Relaxed structures from a DFT study of these cases:
- an O vacancy with added 2 H near the interface of Al2O3 on cation-terminated In0.5Ga0.5As(001)
- an O vacancy near the interface of Al2O3 on cation-terminated In0.5Ga0.5As(001)

They can include metastable forms and reference structures, such as a clean host or a free molecule. Learned potentials proposed many of the starting structures, and made any amorphous part.

A periodic cell (Al58As48Ga28H4In28O97, charge +1, net moment 1 μB), relaxed in r2SCAN:
263
Lattice="11.849 0 0 0 11.7451 0 0.4268 0.5867 31.418" pbc="T T T"
In 6.537 5.634 0.023
In 0.469 0.112 0.059
Ga 9.106 3.139 0.106
O 7.907 10.606 0.133
Ga 2.674 3.311 0.243
In 11.442 6.609 0.269
In 6.153 0.06 0.467
Ga 2.922 9.166 0.86
Ga 8.996 9.28 0.856
As 4.407 4.732 1.52
As 7.674 1.807 1.668
As 10.282 4.71 1.663
As 1.704 1.659 1.826
As 1.57 7.457 1.83
As 7.561 7.465 1.751
As 10.576 10.774 1.896
As 4.447 10.617 2.01
In 0.076 3.211 3.121
In 5.95 3.263 3.084
Ga 9.049 0.36 3.234
Ga 3.133 6.073 3.192
Ga 8.912 6.067 3.248
In 6.027 8.954 3.291
In 0.113 9.104 3.322
Ga 3.034 0.339 3.396
As 1.725 4.618 4.638
As 7.671 10.526 4.635
As 4.495 1.783 4.723
As 10.345 1.829 4.723
As 7.556 4.617 4.702
As 4.369 7.576 4.741
As 10.332 7.556 4.683
As 1.722 10.532 4.8
In 6.07 0.231 6.138
In 0.133 6.105 6.119
Ga 8.997 9.056 6.137
In 11.923 0.293 6.168
Ga 3.074 3.197 6.162
Ga 8.958 3.214 6.192
In 6.013 6.122 6.179
Ga 3.064 9.063 6.235
As 1.711 1.729 7.64
As 4.424 4.648 7.649
As 10.37 4.663 7.629
As 7.63 7.606 7.63
As 4.46 10.536 7.648
As 10.347 10.523 7.623
As 7.633 1.705 7.654
As 1.69 7.572 7.652
Ga 3.071 0.249 9.095
Ga 8.998 0.231 9.106
In 6.033 3.184 9.108
In 11.943 3.172 9.112
Ga 3.066 6.106 9.096
Ga 9.017 6.138 9.078
In 11.928 9.047 9.097
In 6.04 9.063 9.119
As 4.438 1.71 10.575
As 10.372 1.673 10.596
As 1.683 4.67 10.57
As 7.668 4.662 10.554
As 4.457 7.541 10.562
As 10.357 7.575 10.604
As 1.687 10.515 10.555
As 7.644 10.516 10.598
In 6.082 0.289 12.047
Ga 3.051 3.191 11.985
Ga 9.019 3.186 12.02
Ga 3.05 9.004 11.952
In 6.107 6.131 12.051
In 11.963 6.117 12.086
Ga 8.984 9.03 12.064
In 11.938 11.924 12.092
As 4.484 4.621 13.438
As 4.439 10.462 13.357
As 1.684 1.752 13.462
As 7.67 1.776 13.539
As 1.723 7.606 13.54
As 10.377 4.616 13.554
As 7.665 7.578 13.618
As 10.316 10.444 13.583
Ga 3.079 11.934 14.734
Ga 3.167 6.104 14.871
In 5.991 3.178 15.007
In 6.013 9.133 14.958
Ga 9.002 12.007 15.008
In 11.933 3.127 15.055
Ga 8.976 5.993 15.058
In 11.849 8.905 15.072
As 1.599 10.68 16.216
As 4.544 1.396 16.292
As 1.963 4.51 16.305
As 4.468 7.589 16.426
As 7.399 10.792 16.426
As 10.396 1.606 16.564
As 7.609 4.557 16.575
As 10.503 7.19 16.679
H 10.553 10.483 17.266
Ga 2.825 9.053 17.486
Ga 3.128 2.781 17.643
In 6.417 6.526 17.804
Ga 8.879 2.851 18.031
In 0.732 5.951 18.003
Ga 10.078 9.181 18.005
In 0.426 0.418 18.094
O 1.489 7.888 18.159
In 6.056 0.438 18.337
H 7.194 8.103 18.45
O 1.62 2.125 18.596
O 7.86 1.502 18.948
O 4.367 3.302 18.946
H 9.612 3.749 19.06
O 2.674 9.983 19.13
O 8.733 10.039 19.148
O 3.398 6.016 19.503
O 4.311 0.682 19.623
O 11.265 9.283 19.604
O 5.666 10.197 19.622
O 0.712 4.709 19.727
Al 1.182 8.675 19.684
Al 7.182 9.311 19.71
Al 4.61 4.829 19.765
O 6.095 5.843 19.784
Al 1.158 3.019 20.049
Al 3.96 10.749 20.119
O 11.673 11.697 20.066
Al 10.105 10.772 20.212
Al 4.373 2.254 20.594
O 11.979 7.198 20.571
Al 8.004 1.528 20.767
O 11.478 2.536 20.782
O 6.276 2.226 20.898
Al 3.176 6.815 21.001
O 2.375 8.333 20.963
O 9.562 0.558 21.126
O 2.604 2.977 21.071
O 7.247 8.216 21.131
Al 0.506 5.628 21.21
O 4.773 4.053 21.37
Al 6.235 6.721 21.356
Al 10.958 8.415 21.406
O 8.573 3.144 21.5
O 9.612 9.636 21.481
Al 11.446 0.912 21.684
O 3.229 10.653 21.814
Al 10.316 3.349 21.906
Al 6.711 3.717 21.918
O 7.343 11.947 21.921
O 2.162 5.682 21.97
O 4.608 6.954 21.998
O 4.307 1.251 22.189
O 10.979 4.994 22.155
O 1.273 0.957 22.408
Al 3.089 4.109 22.435
O 6.959 5.46 22.359
O 0.368 9.225 22.399
O 9.889 7.44 22.469
Al 8.475 8.609 22.51
Al 2.206 9.284 22.456
Al 5.986 1.107 22.63
Al 2.894 12.129 22.835
Al 8.965 11.542 22.851
O 10.847 11.516 23.075
O 11.029 2.361 23.21
O 6.515 2.721 23.363
Al 10.296 6.059 23.476
O 1.628 3.783 23.605
O 2.886 8.116 23.633
O 4.183 4.772 23.699
O 8.526 10.006 23.689
Al 1.087 2.096 23.809
Al 3.83 6.582 23.828
O 7.606 7.718 23.813
Al 11.838 10.299 23.809
O 8.825 1.234 23.947
Al 7.278 6.018 24.051
O 1.814 10.353 24.066
O 8.972 5.205 24.226
O 6.179 0.48 24.384
O 2.817 1.309 24.373
O 11.776 6.395 24.411
Al 7.317 1.818 24.627
Al 1.203 5.139 24.732
O 5.313 6.834 24.738
Al 10.327 1.701 24.881
Al 2.414 8.999 25.101
Al 8.173 8.957 25.111
O 12.104 1.475 25.222
Al 5.064 4.641 25.243
O 6.823 4.795 25.24
O 11.04 9.568 25.197
O 2.652 5.969 25.252
O 6.363 9.554 25.399
O 9.479 7.581 25.546
Al 8.561 4.159 25.706
Al 11.416 7.793 25.703
O 10.258 3.377 25.763
Al 3.714 1.464 25.9
Al 5.408 8.171 25.917
Al 6.09 11.234 25.861
O 4.662 3.019 25.963
O 7.842 2.547 26.087
O 9.759 0.51 26.246
O 1.254 8.33 26.212
O 3.739 8.77 26.216
O 1.053 4.321 26.303
O 4.583 11.798 26.545
O 8.607 9.716 26.695
Al 10.299 10.521 26.688
Al 0.752 1.06 26.834
O 4.557 5.358 26.897
Al 2.644 5.114 27.026
O 11.156 6.572 27.035
O 12.107 11.183 27.042
O 2.407 1.495 27.128
Al 11.434 3.678 27.085
Al 9.391 6.662 27.053
O 6.601 7.474 27.079
O 6.962 12.065 27.201
O 8.748 5.048 27.254
Al 8.48 1.282 27.364
Al 2.616 8.105 27.6
Al 4.883 3.662 27.74
O 11.559 2.079 27.856
O 1.935 6.462 27.979
Al 7.647 8.845 28.041
Al 5.628 6.331 28.127
O 3.128 3.813 28.204
O 10.836 9.454 28.193
Al 12.122 6.213 28.441
O 4.191 7.562 28.391
O 6.066 9.712 28.432
Al 5.434 12.101 28.368
O 4.931 2.089 28.467
O 8.84 2.666 28.539
O 6.295 4.612 28.469
O 8.881 7.472 28.465
Al 12.223 10.424 28.606
Al 8.041 4.218 28.724
O 11.767 4.502 28.682
O 1.972 9.534 28.68
Al 3.098 1.955 28.765
O 9.256 12.046 28.801
Al 10.565 1.428 29.221
O 3.727 11.903 29.153
Al 5.206 8.565 29.429
Al 10.01 8.483 29.458
O 8.452 9.508 29.521
O 6.201 7.114 29.744
O 11.448 7.192 29.672
O 11.763 11.781 29.705
Al 3.032 10.475 29.767
Al 8.103 11.167 29.794
O 6.542 12.027 29.836
O 1.73 2.137 29.914
Al 0.65 3.544 30.024
O 8.341 4.748 30.437
O 10.904 2.683 30.568
O 4.185 9.375 30.58
H 4.136 3.253 30.684
O 1.504 4.656 31.07
O 10.476 8.82 31.177
O 2.143 10.773 31.252

A periodic cell (Al58As48Ga28H4In28O97, charge +2), relaxed in r2SCAN:
263
Lattice="11.849 0 0 0 11.7451 0 0.4268 0.5867 31.418" pbc="T T T"
In 6.556 5.629 0.033
In 0.521 0.067 0.134
Ga 9.096 3.101 0.081
O 7.937 10.611 0.124
Ga 2.699 3.3 0.25
In 11.449 6.62 0.315
In 6.173 0.064 0.437
Ga 2.97 9.166 0.902
Ga 9.016 9.285 0.864
As 4.404 4.761 1.514
As 7.665 1.82 1.666
As 10.269 4.704 1.65
As 7.564 7.491 1.751
As 1.72 1.69 1.852
As 1.576 7.487 1.862
As 10.576 10.793 1.917
As 4.472 10.663 2.018
In 0.086 3.259 3.128
In 5.957 3.307 3.083
Ga 9.057 0.409 3.243
Ga 3.142 6.111 3.207
Ga 8.921 6.103 3.244
In 6.053 9.006 3.3
Ga 3.06 0.389 3.413
In 0.129 9.147 3.353
As 7.675 10.598 4.648
As 4.499 1.858 4.737
As 10.345 1.898 4.726
As 1.72 4.682 4.652
As 7.55 4.684 4.699
As 4.371 7.647 4.738
As 10.322 7.618 4.69
As 1.726 10.607 4.81
In 6.084 0.322 6.149
In 0.137 6.194 6.127
Ga 9.005 9.145 6.149
In 0.087 0.386 6.173
Ga 3.081 3.285 6.175
Ga 8.965 3.307 6.187
In 6.023 6.211 6.178
Ga 3.074 9.15 6.236
As 10.354 4.777 7.635
As 7.617 7.717 7.638
As 10.347 10.639 7.63
As 1.705 1.84 7.652
As 7.632 1.828 7.653
As 4.421 4.763 7.655
As 1.685 7.685 7.652
As 4.45 10.649 7.65
Ga 3.075 0.376 9.102
Ga 9.004 0.377 9.098
In 6.05 3.325 9.109
In 11.948 3.313 9.111
Ga 3.064 6.239 9.093
Ga 9.012 6.273 9.086
In 6.029 9.188 9.12
In 11.947 9.186 9.099
As 10.357 1.847 10.598
As 4.442 1.866 10.568
As 1.677 4.827 10.572
As 7.639 4.837 10.579
As 4.42 7.699 10.576
As 10.362 7.729 10.597
As 1.684 10.667 10.577
As 7.627 10.681 10.571
In 6.078 0.451 12.033
Ga 3.066 3.363 11.968
Ga 9.025 3.39 12.022
Ga 3.033 9.165 11.994
Ga 8.982 9.217 12.011
In 11.942 0.377 12.079
In 6.062 6.314 12.073
In 11.972 6.291 12.091
As 1.705 1.945 13.445
As 4.446 10.632 13.381
As 7.665 1.968 13.51
As 4.416 4.828 13.479
As 10.289 10.654 13.538
As 10.378 4.829 13.575
As 1.676 7.8 13.612
As 7.643 7.819 13.567
Ga 3.069 0.368 14.715
Ga 9.027 0.504 14.957
In 5.969 3.355 14.954
In 12.028 3.383 15.027
Ga 3.075 6.264 14.959
Ga 9 6.33 15.001
In 6.095 9.412 14.978
In 11.757 9.139 15.086
As 1.569 10.851 16.203
As 4.481 1.645 16.261
As 7.641 4.813 16.425
As 4.527 7.836 16.418
As 10.495 1.81 16.465
As 1.785 4.862 16.513
As 7.468 11.082 16.501
As 10.257 7.649 16.758
Ga 2.779 9.181 17.42
Ga 3.073 3.042 17.603
Ga 8.921 9.557 17.67
Ga 9.098 3.31 17.776
In 6.324 6.576 17.795
In 0.458 0.628 18.054
O 1.516 7.983 18.174
In 0.32 6.244 18.259
In 6.004 1.014 18.376
H 6.715 9.477 18.533
O 1.674 2.256 18.622
H 9.81 10.618 18.586
O 8.014 2.068 18.67
H 9.92 4.213 18.761
O 4.455 3.262 18.879
O 7.514 9.214 19.021
O 2.591 10.118 19.091
O 4.115 0.738 19.558
O 3.526 5.821 19.579
Al 1.358 8.93 19.632
O 0.769 4.735 19.783
Al 4.832 4.725 19.77
O 6.195 5.924 19.785
O 11.596 9.431 20.005
O 11.754 11.93 20.032
Al 1.231 3.088 20.091
O 5.287 10.02 20.076
Al 3.788 10.849 20.174
Al 10.412 10.756 20.218
Al 8.257 1.7 20.371
O 11.669 6.998 20.41
O 6.526 1.346 20.604
Al 4.36 2.177 20.617
Al 6.84 9.751 20.72
O 11.538 2.612 20.846
O 9.399 0.456 20.961
Al 3.125 6.71 20.968
O 2.297 8.23 20.952
O 2.749 3.077 21.133
O 5.374 3.686 21.107
Al 0.388 5.604 21.248
O 9.453 9.554 21.247
Al 10.957 8.35 21.346
O 8.637 3.198 21.352
Al 6.193 6.675 21.422
O 7.102 8.174 21.474
Al 11.547 0.961 21.698
O 2.99 10.627 21.814
O 7.224 11.004 21.939
Al 10.352 3.344 21.969
Al 6.934 3.709 21.965
O 2.046 5.678 22.028
O 4.536 6.808 22.011
O 4.399 1.067 22.129
O 10.959 4.958 22.297
Al 6.127 0.685 22.359
O 1.336 1.043 22.406
O 6.968 5.427 22.42
O 9.892 7.375 22.473
Al 2.124 9.173 22.486
Al 2.811 4.106 22.592
Al 8.484 8.433 22.603
O 0.317 8.902 22.584
Al 9.024 11.217 22.661
O 10.943 11.295 22.747
Al 2.913 12.1 22.841
O 6.726 2.357 23.032
O 10.959 2.216 23.204
O 4.162 4.648 23.568
Al 10.252 6.065 23.595
O 1.463 3.726 23.691
O 2.919 8.073 23.653
O 8.788 9.786 23.732
O 8.887 0.878 23.803
Al 3.804 6.509 23.775
Al 11.796 10.153 23.808
Al 1.092 2.001 23.897
O 7.644 7.597 23.973
Al 7.229 5.927 24.134
O 1.762 10.278 24.096
O 8.937 5.11 24.259
O 6.207 12.021 24.252
O 2.817 1.297 24.368
Al 7.395 1.553 24.423
O 11.758 6.361 24.495
O 5.3 6.676 24.716
Al 1.128 5.105 24.823
Al 10.253 1.576 24.9
Al 2.426 8.948 25.124
O 12.048 1.3 25.212
Al 4.978 4.61 25.224
O 6.753 4.607 25.199
O 2.671 5.829 25.205
Al 8.244 8.858 25.169
O 11.06 9.53 25.272
O 6.4 9.46 25.376
O 9.549 7.489 25.573
Al 8.537 4.029 25.701
O 7.933 2.351 25.837
O 10.276 3.288 25.775
Al 11.439 7.749 25.782
Al 6.083 11.143 25.8
Al 3.711 1.416 25.908
O 4.585 2.996 25.947
Al 5.435 8.076 25.875
O 3.769 8.658 26.217
O 1.287 8.258 26.25
O 9.741 12.154 26.254
O 1.043 4.244 26.36
O 4.575 11.727 26.467
O 8.622 9.623 26.741
Al 10.307 10.447 26.735
Al 0.734 0.969 26.844
O 4.515 5.314 26.907
O 2.385 1.428 27.113
Al 11.413 3.596 27.132
Al 2.635 5.022 27.069
O 11.173 6.496 27.098
Al 9.408 6.572 27.086
O 6.58 7.391 27.073
O 12.103 11.106 27.113
O 8.688 4.986 27.219
O 6.949 11.975 27.152
Al 8.449 1.208 27.337
Al 2.634 8.025 27.63
Al 4.861 3.609 27.74
O 11.539 1.982 27.871
O 1.936 6.382 27.997
Al 7.634 8.768 28.07
O 3.116 3.73 28.233
Al 5.587 6.294 28.153
O 10.849 9.359 28.216
Al 5.451 12.017 28.34
O 4.924 2.006 28.403
O 8.559 2.624 28.413
O 6.055 9.657 28.424
O 6.218 4.591 28.501
Al 12.131 6.133 28.508
O 8.875 7.398 28.486
O 4.178 7.502 28.457
Al 0.399 10.304 28.649
Al 7.952 4.195 28.718
O 11.748 4.42 28.718
O 1.998 9.445 28.72
Al 3.094 1.87 28.759
O 9.285 12.032 28.814
O 3.735 11.827 29.116
Al 10.696 1.236 29.281
Al 10.003 8.415 29.485
Al 5.214 8.529 29.456
O 8.454 9.463 29.528
O 6.24 7.101 29.738
O 11.447 7.13 29.718
Al 3.053 10.419 29.791
Al 8.124 11.131 29.793
O 11.817 11.642 29.774
O 6.553 11.97 29.811
O 1.718 2.046 29.911
Al 0.651 3.463 30.049
O 8.334 4.717 30.415
O 10.889 2.592 30.548
O 4.22 9.348 30.619
H 4.149 3.212 30.692
O 1.516 4.597 31.054
O 10.49 8.814 31.184
O 2.191 10.754 31.278

A periodic cell (Al58As48Ga28H4In28O97), relaxed in r2SCAN:
263
Lattice="11.849 0 0 0 11.7451 0 0.4268 0.5867 31.418" pbc="T T T"
In 6.53 5.636 0.018
In 0.478 0.116 0.071
Ga 9.098 3.139 0.103
O 7.888 10.593 0.141
Ga 2.678 3.308 0.252
In 11.432 6.596 0.283
In 6.136 0.051 0.469
Ga 2.914 9.157 0.857
Ga 8.976 9.266 0.866
As 4.398 4.727 1.517
As 7.661 1.797 1.659
As 10.265 4.697 1.668
As 1.695 1.658 1.833
As 1.558 7.45 1.826
As 7.538 7.453 1.757
As 10.563 10.76 1.892
As 4.431 10.606 2.013
In 0.048 3.19 3.133
In 5.929 3.24 3.082
Ga 9.026 0.335 3.23
Ga 3.105 6.054 3.193
Ga 8.885 6.045 3.252
In 5.997 8.933 3.299
In 0.084 9.083 3.326
Ga 3.009 0.317 3.403
As 1.696 4.599 4.638
As 7.644 10.499 4.631
As 4.47 1.761 4.721
As 10.315 1.798 4.722
As 7.528 4.588 4.698
As 4.338 7.549 4.74
As 10.305 7.528 4.68
As 1.693 10.508 4.799
In 6.033 0.193 6.14
In 0.093 6.073 6.132
Ga 8.956 9.015 6.139
In 11.886 0.257 6.174
Ga 3.039 3.168 6.163
Ga 8.919 3.173 6.194
In 5.972 6.08 6.178
Ga 3.024 9.029 6.239
As 1.673 1.698 7.631
As 4.384 4.612 7.65
As 10.324 4.62 7.625
As 7.584 7.557 7.624
As 4.422 10.496 7.645
As 10.307 10.477 7.612
As 7.593 1.663 7.651
As 1.651 7.541 7.654
Ga 3.026 0.209 9.091
In 5.984 3.134 9.113
In 11.899 3.133 9.114
Ga 3.02 6.068 9.104
Ga 8.954 6.074 9.087
In 5.983 9 9.121
In 11.876 9.003 9.107
Ga 8.95 11.914 9.102
As 1.632 10.486 10.544
As 10.326 1.613 10.569
As 4.39 1.659 10.57
As 1.637 4.631 10.564
As 7.604 4.598 10.569
As 4.397 7.498 10.578
As 10.302 7.51 10.583
As 7.599 10.44 10.582
Ga 8.958 3.08 12.017
Ga 3.007 3.152 11.985
Ga 2.967 8.965 11.963
In 6.02 11.943 12.026
In 6.034 6.068 12.08
In 11.899 6.063 12.088
Ga 8.918 8.931 12.062
In 11.897 11.902 12.097
As 4.357 10.42 13.358
As 7.622 1.635 13.521
As 1.637 1.734 13.474
As 10.336 4.502 13.507
As 4.386 4.574 13.465
As 1.615 7.585 13.539
As 10.283 10.374 13.524
As 7.626 7.481 13.623
Ga 3.03 11.924 14.748
In 5.945 3.074 14.942
Ga 3.019 6.065 14.889
In 5.903 9.026 14.918
Ga 8.944 11.833 14.993
In 11.913 3.123 15.093
Ga 8.991 5.852 15.058
In 11.767 8.905 15.114
As 1.575 10.644 16.245
As 4.459 1.412 16.31
As 1.75 4.66 16.444
As 4.428 7.435 16.395
As 7.431 10.509 16.449
As 10.352 1.492 16.503
As 7.532 4.402 16.505
As 10.342 7.26 16.629
Ga 8.333 8.433 17.448
Ga 2.907 8.994 17.404
Ga 3.096 2.927 17.596
In 6.59 6.549 17.707
Ga 8.869 2.841 17.915
In 0.462 0.526 18.025
In 6.04 0.368 18.233
In 0.471 6.186 18.22
O 1.469 8.031 18.171
O 1.645 2.173 18.579
O 7.873 1.489 18.92
O 4.368 3.355 18.915
H 8.568 11.783 18.856
H 9.657 3.687 18.954
H 8.427 8.566 19.081
O 2.939 9.963 19.103
O 8.822 10.878 19.177
O 3.389 6.053 19.487
O 4.366 0.702 19.613
Al 1.375 9.029 19.595
O 0.753 4.705 19.737
Al 4.64 4.9 19.708
O 6.11 5.927 19.735
O 5.94 10.339 19.751
O 11.529 9.481 19.914
Al 1.19 3.035 20.048
O 11.77 11.92 20.021
Al 7.617 9.699 20.112
Al 4.152 10.775 20.165
Al 10.325 10.859 20.194
O 11.756 7.03 20.448
Al 4.409 2.29 20.543
Al 8.057 1.583 20.758
O 11.523 2.635 20.849
O 6.32 2.255 20.899
Al 3.115 6.843 20.966
O 2.248 8.338 20.963
O 2.645 2.981 21.065
O 9.656 0.659 21.197
Al 0.462 5.591 21.219
O 9.347 9.614 21.188
O 4.809 4.094 21.323
Al 6.207 6.796 21.308
O 7.177 8.306 21.251
Al 11.006 8.395 21.3
O 8.593 3.2 21.501
Al 11.487 1.001 21.71
O 3.251 10.638 21.808
Al 6.708 3.78 21.898
O 7.405 11.964 21.899
Al 10.324 3.38 21.956
O 2.134 5.702 21.968
O 4.562 6.98 21.962
O 4.35 1.252 22.161
O 10.973 5.009 22.245
O 6.938 5.533 22.345
O 1.312 0.986 22.422
Al 3.103 4.138 22.399
O 9.916 7.522 22.472
Al 8.471 8.595 22.526
O 0.324 9.101 22.515
Al 2.169 9.282 22.467
Al 6.034 1.149 22.588
Al 9.022 11.597 22.839
Al 2.934 12.143 22.809
O 10.896 11.463 23.009
O 11.051 2.353 23.239
O 6.551 2.759 23.345
Al 10.296 6.136 23.503
O 1.66 3.793 23.607
O 2.906 8.133 23.627
O 4.205 4.791 23.667
O 8.627 10.02 23.651
Al 1.141 2.105 23.83
Al 3.857 6.606 23.777
Al 11.837 10.262 23.827
O 7.654 7.749 23.881
O 8.864 1.249 23.971
Al 7.249 6.06 24.047
O 1.816 10.358 24.062
O 8.965 5.259 24.236
O 6.214 0.513 24.362
O 2.857 1.308 24.368
O 11.794 6.427 24.435
Al 7.344 1.854 24.611
Al 1.223 5.162 24.715
O 5.346 6.867 24.689
Al 10.355 1.742 24.911
Al 2.447 9.014 25.092
Al 8.245 8.999 25.109
O 12.136 1.501 25.242
Al 5.063 4.649 25.222
O 6.819 4.815 25.231
O 2.682 5.979 25.236
O 11.061 9.604 25.253
O 6.413 9.598 25.383
O 9.538 7.612 25.555
Al 8.564 4.201 25.697
Al 11.454 7.816 25.72
O 10.274 3.416 25.771
Al 6.123 11.272 25.842
Al 3.738 1.477 25.897
Al 5.454 8.205 25.87
O 4.672 3.037 25.954
O 7.862 2.578 26.078
O 1.294 8.354 26.218
O 3.781 8.786 26.2
O 9.791 0.544 26.27
O 1.074 4.345 26.296
O 4.613 11.817 26.54
O 8.639 9.747 26.704
Al 10.33 10.553 26.717
Al 0.779 1.086 26.853
O 4.576 5.383 26.877
Al 2.663 5.138 27.009
O 2.437 1.515 27.13
Al 11.458 3.708 27.087
O 11.188 6.592 27.053
Al 9.425 6.684 27.052
O 6.615 7.505 27.062
O 12.133 11.212 27.072
O 8.755 5.08 27.25
O 6.985 12.093 27.195
Al 8.496 1.314 27.366
Al 2.649 8.126 27.591
Al 4.9 3.688 27.727
O 11.579 2.107 27.865
O 1.964 6.483 27.975
Al 7.667 8.867 28.035
Al 5.642 6.359 28.107
O 3.15 3.84 28.198
O 10.864 9.476 28.217
O 4.21 7.582 28.393
O 6.089 9.734 28.438
Al 5.457 12.125 28.358
O 4.954 2.114 28.456
O 8.845 2.695 28.535
O 6.305 4.64 28.459
Al 12.157 6.233 28.453
O 8.901 7.494 28.459
Al 0.406 10.44 28.625
Al 8.05 4.246 28.716
O 11.791 4.523 28.688
O 2.006 9.554 28.678
Al 3.122 1.984 28.768
O 9.268 12.074 28.814
Al 10.589 1.44 29.226
O 3.754 11.928 29.155
Al 5.229 8.583 29.428
Al 10.025 8.496 29.464
O 8.474 9.529 29.515
O 6.225 7.132 29.732
O 11.475 7.211 29.68
O 11.777 11.796 29.719
Al 3.064 10.496 29.766
Al 8.113 11.184 29.798
O 6.555 12.05 29.831
O 1.743 2.15 29.907
Al 0.661 3.553 30.026
O 8.343 4.761 30.434
O 10.912 2.696 30.567
O 4.208 9.39 30.583
H 4.128 3.232 30.688
O 1.512 4.661 31.076
O 10.458 8.8 31.194
O 2.153 10.779 31.24
